Task: estimate the a model fitted to full electron-phonon transport (PBEsol, on bands fitted to HSE06's, with spin-orbit coupling) result for GaAlP2 in I-42d (carriers: holes).
Answer: best power factor with holes, as a mean over directions, by a model fitted to full matrix elements 27 μW/(cm K²)

Task: estimate the a model fitted to full electron-phonon transport (PBEsol, on bands fitted to HSE06's) result for BN in P-6m2 (carriers: holes).
Answer: best power factor with holes, as a mean over directions, by a model fitted to full matrix elements 230 μW/(cm K²)

Task: estimate the a model fitted to full electron-phonon transport (PBEsol, on bands fitted to HSE06's, with spin-orbit coupling) result for ordered W0.5Mo0.5Se1.5S0.5 in #156 (carriers: holes).
Answer: best power factor with holes, as a mean over directions, by a model fitted to full matrix elements 71 μW/(cm K²)